DFT results

| Crystal | Symmetry | Functional | Average electron effective mass [m_e] |
|---|---|---|---|
| Li4CuNCl2 | Immm | AM05 | 0.46 |